Computed values

monoclinic CsInTe₃ in P2₁/c, No. 14, (010)-oriented surface, t_film = 13.3 Å by PET-OMat-S (machine-learned potential) → surface energy 0.07 J/m2
γ-GaSe in R3m, No. 160, two-dimensional structure, 1-layer by PBE+D3(BJ) → formation energy -0.50 eV/atom
monoclinic AgCuS₂ in P2₁/c, No. 14, (010)-oriented surface, t_film = 4.8 Å by PBE+D3(BJ) (remark: doubtful: it includes the strain energy of another functional's geometry) → surface energy 0.77 J/m2
ZnCd3Se2STe in Pm by GGA-PBE → energy of mixing from Cd4Se2STe and Zn4Se2STe in the Pmm2 structure 6.533 meV/atom
orthorhombic TiMoSi₂ in Pmn2₁, No. 31 by LDA → density of states within about 0.2 eV of the Fermi level 0.527 states/eV per atom
tetragonal CaNi₂As₂ in I4/mmm, No. 139, (100)-oriented surface, t_film = 6.2 Å by LDA → density of states within about 0.2 eV of the Fermi level 0.515 states/eV per atom
monoclinic Hf₂ZrMoC₄ in C2/m, No. 12 by GGA-PBE → lattice constant a 10.76 Å, lattice constant b 3.239 Å, lattice constant c 5.604 Å, density 10.22 g/cm³, mean distance to the nearest neighbour 2.262 Å, β of the conventional cell 100.0 °
monoclinic Pt₆CoIrSi₈ in Cm, No. 8 by r²SCAN → volume 14.5 Å³/atom
monoclinic AlGa₃P₂As₂ in Cm, No. 8 by HSE03 → calculated band gap 1.84 eV
trigonal MgCdTe₂ in P3m1, No. 156, (112̄0)-oriented surface, t_film = 9.2 Å by HSE06@PBE → calculated smallest direct gap 2.749 eV
Ta2Se5 in Pbam by GGA-PBEsol → lattice constant a 6.180 Å, lattice constant b 15.99 Å, lattice constant c 3.972 Å
tetragonal BaFe₂As₂ in I4/mmm, No. 139, (100)-oriented surface, t_film = 7.8 Å by GGA-PBEsol → mean distance to the nearest neighbour 2.496 Å, distance between the film's outermost nuclei 6.168 Å, shortest distance between two atoms 2.267 Å
tetragonal Cs₂AgInCl₂F₄ in I4/mmm, No. 139 by r²SCAN → formation energy -2.27 eV/atom
orthorhombic NbTi₃C₂Si₂ in Pmm2, No. 25, neutral antisite Si on the Nb sublattice, cell size N_atoms = 32 by GGA-PBEsol → density of states within about 0.4 eV of the Fermi level 0.568 states/eV per atom
monoclinic Hf₂CoNiPt₂Si₄ in Cm, No. 8 by GGA-PBEsol → density of states within about 0.4 eV of the Fermi level 0.563 states/eV per atom, energy of mixing from Hf2CoNi3Si4 and Hf2CoPt3Si4 in the Cm structure -5.392 meV/atom
cubic Li₆VBr₈ in Fm3̄m, No. 225 by LDA → net magnetic moment 0.20 μB/atom
monoclinic Ga₈Te₂Se₅S in Pm, No. 6 by GLLB-SC → calculated widest gap near the Fermi level 1.175 eV, calculated gap between filled and empty levels 1.175 eV
CaF2-type PtAl₂, neutral vacancy on the Pt sublattice, cell size N_atoms = 24 by GGA-PBEsol → mean outward shift of the defect site's first shell of neighbours 0.022 Å, largest shift of a host atom 0.022 Å
TiWC in P3m1 by PET-OMAD-S (machine-learned potential) (remark: without LO-TO splitting) → highest zone-center phonon frequency 684 cm-1
cubic diamond (C), (111)-oriented surface, 14.4 Å slab, dangling bonds saturated with H by GGA-PBE → electron affinity 0.87 eV
monoclinic ZrNb in P2₁/m, No. 11 by GGA-PBEsol → density of states within about 0.2 eV of the Fermi level 1.454 states/eV per atom
tetragonal ZnCd₃Se₄ in I4̄2m, No. 121, two-dimensional structure, number of layers: 5 by HSE06@PBE → ionization energy 6.26 eV
tetragonal SnCuO₂ in P4mm, No. 99, two-dimensional structure, number of layers: 2 by rVV10 (remark: doubtful) → density of states within about 0.2 eV of the Fermi level 0.280 states/eV per atom
β-Si₃N₄ by HSE06@PBE → calculated widest gap near the Fermi level 5.729 eV, calculated gap between filled and empty levels 5.729 eV; vs measured: Si3N4 (amorphous): band gap 5.0 eV (stoichiometric)
trigonal Sn₂S₃Se in P3m1, No. 156, neutral native S interstitial, cell size N_atoms = 36 by PBE0@PBE → calculated widest gap near the Fermi level 1.713 eV, calculated gap between filled and empty levels 1.713 eV
Mg17Tl6Al6 in C2, neutral Tl vacancy (next to 1 Al, 9 Mg and 2 Tl), 29-atom cell, from the pure elements by PET-OMat-S (machine-learned potential) → formation energy 0.09 eV
rhombohedral MgGeSi₂O₆ in R3, No. 146, two-dimensional structure, 1-layer by rev-vdW-DF2 (remark: doubtful) → calculated band gap 3.21 eV
rock-salt RbBr in Fm3̄m, No. 225, neutral Li at an interstitial site, cell size N_atoms = 32 by optB88-vdW (remark: doubtful: the moment doesn't fit the electron count, so bands are partly filled on this k-mesh) → net spin moment of the cell 0.565 μB, largest spin moment on one atom 0.028 μB
antifluorite Li₂S, (110)-oriented surface, t_film = 4.0 Å by HSE06 → calculated smallest direct gap 4.395 eV
tetragonal Fe₃Co₂Al in P4/mmm, No. 123 by r²SCAN → density of states within about 0.2 eV of the Fermi level 0.658 states/eV per atom, spin polarisation near the Fermi level -56.44 %, largest spin moment on one atom 2.939 μB
Ti2NbCAs2 in P3m1, Mn substituting for Ti (6-fold site), 1 in 8 by GGA-PBEsol → lattice constant a 3.279 Å, lattice constant c 9.248 Å, mean distance from the doped site to its 6 nearest neighbours 2.440 Å, change in volume per atom -1.813 %
α-MoSi₂ in I4/mmm, No. 139 by PET-OMat-S (machine-learned potential) → formation energy -0.49 eV/atom; vs measured: formation enthalpy -31 kcal/mol, or -0.448 eV/atom (298 K)